crystal & system & functional & remark & E$_a$(vacancy hop) − E$_a$(W self-hop), from barrier difference minus vacancy binding [eV] \\
\hline
gold in place of an tungsten atom in amorphous W$_{36}$Si$_{14}$N$_{50}$ & averaged over the different sites & PBEsol on r2SCAN geometries & not checked against measurements; a learned potential made the glass; some hops differ from the host atom's; only 1 site gave a value; sites were chosen for an easy hop of the host's atom & -0.75 \\
Rh on W's site in amorphous W2N & mean over sites & DFT (r2SCAN) & not checked against measurements; a learned potential made the glass; only 2 sites gave a value; sites were chosen for an easy hop of the host's atom & -0.39 \\
bismuth in place of an tungsten atom in amorphous W$_{50}$Si$_{20}$N$_{30}$ & averaged over the different sites & RPBE on r2SCAN geometries & not checked against measurements; a learned potential made the glass; other atoms move most in some hops; some hops differ from the host atom's; only 1 site gave a value; sites were chosen for an easy hop of the host's atom & -2.75 \\
germanium in place of an tungsten atom in amorphous WSi$_2$ & averaged over the different sites & PBEsol on r2SCAN geometries & not checked against measurements; a learned potential made the glass; other atoms move most in some hops; some hops differ from the host atom's; only 2 sites gave a value; sites were chosen for an easy hop of the host's atom & -1.66 \\